1. 3R-WS2 (R3m): rev-vdW-DF2 elastic constant C33 47.43 GPa, elastic constant C44 17.02 GPa, Poisson's ratio (Hill average) 0.212
2. Mg2SSe (#115): r2SCAN+D3(BJ) elastic constant C33 70.14 GPa, elastic constant C44 28.96 GPa, Poisson's ratio (Hill average) 0.350, longitudinal speed of sound in a polycrystal 5.488 km/s, transverse speed of sound in a polycrystal 2.639 km/s, elastic Debye temperature 306.5 K
3. hexagonal hafnium diboride: r²SCAN elastic constant C33 468.2 GPa, elastic constant C44 273.5 GPa, transverse speed of sound in a polycrystal 4.769 km/s, elastic Debye temperature 726.1 K; vs experiment: Debye temperature 550 K
4. MgCd2Se3 (P63mc): GGA-PBE elastic constant C33 73.04 GPa, elastic constant C44 13.07 GPa, Poisson's ratio (Hill average) 0.350, longitudinal speed of sound in a polycrystal 3.730 km/s, transverse speed of sound in a polycrystal 1.790 km/s, elastic Debye temperature 195.3 K